triclinic CuAgAl$_2$C$_2$O$_2$Cl$_8$ [P1], +1.5% strain along the [010] axis, no transverse cell relaxation by r2SCAN+D3(BJ) -> E$_{strain}$ 0.523 meV atom⁻¹, longitudinal stress in uniaxial tension (+) or compression (−) 0.460 GPa